First-principles data

| Crystal | Space group | System | Method | Mean nearest-neighbour (NN) spacing [angstrom] | Extent of the slab's atomic coordinates along the surface normal [angstrom] | Closest atom–atom distance [angstrom] |
|---|---|---|---|---|---|---|
| CaAu₂In(101̄0) slab | P6₃/mmc | 8.1 Å film | r2SCAN meta-GGA | 2.864 | 6.579 | 2.761 |